| compound | symmetry | system | theory | remark | surface energy [J/m2] | expt. |
|---|---|---|---|---|---|---|
| AuBi | Fm3̄m | (110) surface, film thickness 18.6 Å | LDA | doubtful: it includes the strain energy of another functional's geometry | 0.73 | - |
| Nb2MoGe6 | C222 | (001) surface, 13.4 Å film | r²SCAN | - | 1.67 | - |
| BiInO₃ | Pna2₁ | (010) surface, film thickness 8.4 Å | r²SCAN | - | 0.93 | - |
| B1 CdO | - | (001) surface, film thickness 21.2 Å | GGA-PBEsol | - | 0.68 | CdO (Fm-3m): mean surface energy = 0.5 J/m² (rough surface enthalpy from heat of dissolution of powder, heat of solution calorimetry) |